Simulation summary

r2SCAN gives Ag₂ZnGa in P4/mmm, no. 123 a color coordinate L* of 89, a CIELAB a* of 2, a yellowness (b*) of -1 and a CIELAB chroma C* of 2.

r2SCAN gives NbWMo in P3m1 a color coordinate L* of 80, a CIELAB a* of 3, a yellowness (b*) of -2 and a CIELAB chroma C* of 4.

r2SCAN predicts that HfCoRuIn in F-43m, no. 216 has a color coordinate L* of 76, a CIELAB a* of 3, a yellowness (b*) of 11 and a CIELAB chroma C* of 11.

r2SCAN gives La3Al in Pm-3m a color coordinate L* of 87, a CIELAB a* of 0.00, a yellowness (b*) of 2 and a CIELAB chroma C* of 2.

r2SCAN gives NiCu₃ in R-3m, no. 166 a color coordinate L* of 85, a CIELAB a* of 0.00, a yellowness (b*) of 5 and a CIELAB chroma C* of 5.

r2SCAN gives ScTiBe₂Si₂ in P-3m1, no. 164 a color coordinate L* of 76, a CIELAB a* of -2, a yellowness (b*) of 2 and a CIELAB chroma C* of 3.

r2SCAN predicts that BaPdSi in P2₁/c, no. 14 has a color coordinate L* of 72, a CIELAB a* of 1, a yellowness (b*) of 3 and a CIELAB chroma C* of 4.

r2SCAN gives Sm₃Ga in Pm-3m, no. 221 a color coordinate L* of 85, a CIELAB a* of -3, a yellowness (b*) of 10 and a CIELAB chroma C* of 11.